Computed values

crystal  symmetry  method  G [GPa]  elastic modulus [GPa]
SrPd  #63  r2SCAN  21  54
hexagonal GeSb2Te4  #166  r²SCAN+U+rVV10  24  59
Ga4As3N  #215  r2SCAN  52  131
Cu7Mn11O24  P1  r²SCAN+U  55  149
AgZnInSe3  #20  r2SCAN  18  48
triclinic BiNbO4  -  r2SCAN  49  123
RuGe2  C2/m  r2SCAN  103  253
CrGeS3  R-3  r²SCAN+rVV10  26  64